First-principles data

compound  space group  functional  remark  result
NaHgF3  R3c  PET-MAD-S 1.6 (machine-learned potential)  -  VRH shear modulus G 13.22 GPa; Young's modulus (Voigt–Reuss–Hill average) 35.86 GPa; C11 75.62 GPa; C12 48.53 GPa; C13 32.31 GPa; C33 38.22 GPa
Fe4Pt5Pd  P4/mmm  EAM (force field)  -  VRH shear modulus G 56.63 GPa; Young's modulus (Voigt–Reuss–Hill average) 156.4 GPa; C11 340.7 GPa; C12 162.2 GPa; C13 202.1 GPa; C33 213.9 GPa
SrCuP  #187  PET-OMat-S (machine-learned potential)  -  VRH shear modulus G 48.15 GPa; Young's modulus (Voigt–Reuss–Hill average) 115.0 GPa; C11 155.6 GPa; C12 32.90 GPa; C13 19.75 GPa; C33 116.6 GPa
La4PSe3  #139  SevenNet-l3i5 (machine-learned potential)  -  VRH shear modulus G 31.02 GPa; Young's modulus (Voigt–Reuss–Hill average) 80.82 GPa; C11 166.5 GPa; C12 21.75 GPa; C13 19.63 GPa; C33 159.4 GPa
TaNbWSi6  Fmm2  MACE-MPA-0 (machine-learned potential)  -  VRH shear modulus G 150.7 GPa; Young's modulus (Voigt–Reuss–Hill average) 372.0 GPa; ν (Hill average) 0.234; polycrystalline P-wave velocity 7.284 km/s; aggregate shear-wave velocity VS 4.290 km/s; elastic-constant Debye temperature TD 585.7 K
InAlS3  Cmc21  rVV10  -  VRH shear modulus G 16.55 GPa; Young's modulus (Voigt–Reuss–Hill average) 43.57 GPa; ν (Hill average) 0.317
Ba2Pb4HfO8  #139  SevenNet-0 (machine-learned potential)  -  VRH shear modulus G 33.85 GPa; Young's modulus (Voigt–Reuss–Hill average) 89.47 GPa; maximum zone-centre phonon frequency ω_max of the modelled cell 544.5 cm-1; ν (Hill average) 0.321; polycrystalline P-wave velocity 4.018 km/s; aggregate shear-wave velocity VS 2.062 km/s
Sr4CaCdPNBi2  #99  r²SCAN  -  VRH shear modulus G 25.71 GPa; Young's modulus (Voigt–Reuss–Hill average) 63.94 GPa; maximum zone-centre phonon frequency ω_max of the modelled cell 562.9 cm-1; ν (Hill average) 0.243; polycrystalline P-wave velocity 3.796 km/s; aggregate shear-wave velocity VS 2.211 km/s
Pd8GaGe2  #71  PET-OMAD-S (machine-learned potential)  -  VRH shear modulus G 50.32 GPa; Young's modulus (Voigt–Reuss–Hill average) 137.2 GPa; ν (Hill average) 0.363
Ta5Pd  P4/mmm  EAM (force field)  -  VRH shear modulus G 61.54 GPa; Young's modulus (Voigt–Reuss–Hill average) 166.6 GPa; C11 242.3 GPa; C12 161.7 GPa; C13 163.4 GPa; C33 240.8 GPa
Ba6As4BiSb  #157  GGA-PBEsol  -  VRH shear modulus G 14.88 GPa; Young's modulus (Voigt–Reuss–Hill average) 38.96 GPa; maximum zone-centre phonon frequency ω_max of the modelled cell 190.0 cm-1; Ba3As2Bi–Ba3As2Sb mixing energy (P-62m endmembers as reference) 0.651 meV/atom; ν (Hill average) 0.309; polycrystalline P-wave velocity 3.179 km/s
ZnCdHg4S2Se4  Cm  GGA-PBEsol  -  VRH shear modulus G 16.23 GPa; Young's modulus (Voigt–Reuss–Hill average) 44.41 GPa; maximum zone-centre phonon frequency ω_max of the modelled cell 293.5 cm-1; CdHg2SSe2–ZnHg2SSe2 mixing energy (Cmc21 endmembers as reference) 2.362 meV/atom; ν (Hill average) 0.368; polycrystalline P-wave velocity 3.303 km/s
Pt3Ni4  #71  MEAM (force field)  -  VRH shear modulus G 82.68 GPa; Young's modulus (Voigt–Reuss–Hill average) 220.9 GPa; ν (Hill average) 0.336; polycrystalline P-wave velocity 4.673 km/s; aggregate shear-wave velocity VS 2.323 km/s; elastic-constant Debye temperature TD 332.7 K
Ga4Ta3NbO16  #5  MACE-MPA-0 (machine-learned potential)  -  VRH shear modulus G 76.69 GPa; Young's modulus (Voigt–Reuss–Hill average) 201.8 GPa; maximum zone-centre phonon frequency ω_max of the modelled cell 791.6 cm-1; GaTaO4–GaNbO4 mixing energy (P2/c endmembers as reference) -0.631 meV/atom; ν (Hill average) 0.316; polycrystalline P-wave velocity 6.224 km/s
SrAuBiSe3  #11  GGA-PBEsol  -  VRH shear modulus G 19.26 GPa; Young's modulus (Voigt–Reuss–Hill average) 50.85 GPa; ν (Hill average) 0.320; polycrystalline P-wave velocity 3.022 km/s; aggregate shear-wave velocity VS 1.555 km/s; elastic-constant Debye temperature TD 176.4 K
Mg8Au3Bi2  Cmmm  SevenNet-l3i5 (machine-learned potential)  -  VRH shear modulus G 14.23 GPa; Young's modulus (Voigt–Reuss–Hill average) 38.41 GPa; ν (Hill average) 0.350; polycrystalline P-wave velocity 3.125 km/s; aggregate shear-wave velocity VS 1.501 km/s; elastic-constant Debye temperature TD 173.4 K
Zn3SnSe4  I-42m  PET-OMAD-S (machine-learned potential)  doubtful: the cell is unstable against strain in DFT  VRH shear modulus G 9.38 GPa; Young's modulus (Voigt–Reuss–Hill average) 26.57 GPa; C11 71.83 GPa; C12 46.69 GPa; C13 44.94 GPa; C33 64.00 GPa
CoNi2Pt2Pd  #119  EAM (force field)  -  VRH shear modulus G 58.80 GPa; Young's modulus (Voigt–Reuss–Hill average) 161.6 GPa; maximum zone-centre phonon frequency ω_max of the modelled cell 260.5 cm-1; ν (Hill average) 0.374; polycrystalline P-wave velocity 4.474 km/s; aggregate shear-wave velocity VS 2.006 km/s
Ba3NbFe2O9  #164  r²SCAN  doubtful  VRH shear modulus G 75.11 GPa; Young's modulus (Voigt–Reuss–Hill average) 195.0 GPa; C11 287.8 GPa; C12 110.6 GPa; C13 84.87 GPa; C33 313.7 GPa
Th4CuAg3As4O4  #121  MACE-MPA-0 (machine-learned potential)  -  VRH shear modulus G 54.89 GPa; Young's modulus (Voigt–Reuss–Hill average) 141.2 GPa; maximum zone-centre phonon frequency ω_max of the modelled cell 464.9 cm-1; ThCuAsO–ThAgAsO mixing energy (P4/nmm endmembers as reference) 12.00 meV/atom; ν (Hill average) 0.286; polycrystalline P-wave velocity 4.329 km/s
Al2Ti2GeO9  #12  GGA-PBEsol  -  VRH shear modulus G 71.05 GPa; Young's modulus (Voigt–Reuss–Hill average) 184.5 GPa; ν (Hill average) 0.299
Mg2Zn4InGa3O12  #6  MACE-MPA-0+D3(BJ) (machine-learned potential)  -  VRH shear modulus G 40.39 GPa; Young's modulus (Voigt–Reuss–Hill average) 110.9 GPa; maximum zone-centre phonon frequency ω_max of the modelled cell 786.9 cm-1; MgZn2In2O6–MgZn2Ga2O6 mixing energy (R3m endmembers as reference) 41.53 meV/atom; ν (Hill average) 0.373; polycrystalline P-wave velocity 6.134 km/s
KAgReBrCl5  P1  MACE-MPA-0 (machine-learned potential)  -  VRH shear modulus G 2.73 GPa; Young's modulus (Voigt–Reuss–Hill average) 7.58 GPa; maximum zone-centre phonon frequency ω_max of the modelled cell 314.3 cm-1; KAgReCl6–KAgReBr6 mixing energy (P312 endmembers as reference) 1.120 meV/atom; ν (Hill average) 0.386; polycrystalline P-wave velocity 2.067 km/s
Hf3SnTe4  #107  r²SCAN+rVV10  -  VRH shear modulus G 26.63 GPa; Young's modulus (Voigt–Reuss–Hill average) 65.63 GPa; ν (Hill average) 0.232
LaPtNi4  #65  MACE-MPA-0 (machine-learned potential)  -  VRH shear modulus G 63.23 GPa; Young's modulus (Voigt–Reuss–Hill average) 164.9 GPa; ν (Hill average) 0.304; polycrystalline P-wave velocity 4.671 km/s; aggregate shear-wave velocity VS 2.479 km/s; elastic-constant Debye temperature TD 332.3 K
Ti2CSb  P63/mmc  PET-MAD-S 1.6 (machine-learned potential)  -  VRH shear modulus G 73.50 GPa; Young's modulus (Voigt–Reuss–Hill average) 184.0 GPa; C11 203.5 GPa; C12 77.38 GPa; C13 65.16 GPa; C33 300.7 GPa
ZrTi3Pd12  #164  SevenNet-l3i5 (machine-learned potential)  -  VRH shear modulus G 50.90 GPa; Young's modulus (Voigt–Reuss–Hill average) 139.3 GPa; maximum zone-centre phonon frequency ω_max of the modelled cell 236.3 cm-1; TiPd3–ZrPd3 mixing energy (P63/mmc endmembers as reference) 8.720 meV/atom; ν (Hill average) 0.368; polycrystalline P-wave velocity 4.913 km/s
K2HfH4F2  Amm2  SevenNet-l3i5 (machine-learned potential)  -  VRH shear modulus G 16.82 GPa; Young's modulus (Voigt–Reuss–Hill average) 43.41 GPa; maximum zone-centre phonon frequency ω_max of the modelled cell 1546 cm-1; ν (Hill average) 0.290; polycrystalline P-wave velocity 3.772 km/s; aggregate shear-wave velocity VS 2.051 km/s
AgCu3  #166  EAM (force field)  -  VRH shear modulus G 48.04 GPa; Young's modulus (Voigt–Reuss–Hill average) 129.7 GPa; C11 245.2 GPa; C12 118.7 GPa; C13 92.04 GPa; C33 209.5 GPa
Y2Ge2O7 (yttrium digermanate)  #96  HSE  -  VRH shear modulus G 62.81 GPa; Young's modulus (Voigt–Reuss–Hill average) 164.9 GPa; C11 266.0 GPa; C12 90.86 GPa; C13 82.97 GPa; C33 274.8 GPa
MgCuAgTiS4  I-4  PET-OMat-S+D3(BJ) (machine-learned potential)  -  VRH shear modulus G 13.69 GPa; Young's modulus (Voigt–Reuss–Hill average) 38.63 GPa; C11 86.15 GPa; C12 65.05 GPa; C13 66.83 GPa; C33 82.12 GPa
Ta4Nb2Mo  Cmmm  PET-MAD-S 1.6 (machine-learned potential)  -  VRH shear modulus G 68.85 GPa; Young's modulus (Voigt–Reuss–Hill average) 182.4 GPa; maximum zone-centre phonon frequency ω_max of the modelled cell 323.4 cm-1; Ta4Nb3–Ta4Mo3 mixing energy (P6/mmm endmembers as reference) -4.068 meV/atom; ν (Hill average) 0.325; polycrystalline P-wave velocity 4.472 km/s